double perovskite Ba₂LuSbO₆ | r²SCAN | mean energy of the longitudinal polar phonons: 57 meV
orthorhombic CdInCl₃ in Pnma, no. 62 | r2SCAN+rVV10 | net moment: 0.00 μB/atom
rhombohedral TlAsO₃ in R3̄, no. 148 | r²SCAN | mean electron mass: 0.39 m_e
delafossite copper aluminum oxide in R3̄m, no. 166 | vdW-DF-cx | net moment: 0.00 μB/atom
Li3VS4 in Pmn21 | r²SCAN | density: 2.01 g/cm³ | energy above competing phases: 11 meV/atom | cohesive energy: 3.90 eV/atom
orthorhombic Ba₃Au in Cmcm, no. 63 | PBEsol | net moment: 0.00 μB/atom
tetragonal CaInAlS₄ in I4̄, no. 82 | r²SCAN | electronic permittivity: 4.90 | lowest optical vibration at Γ: 88 cm⁻¹ | highest vibration at Γ, with the longitudinal shift: 488 cm⁻¹ | mean frequency of the polar vibrations: 121 cm⁻¹
Tl2HgGeSe4 in I-42m | r2SCAN+rVV10 | energy of formation: -0.40 eV/atom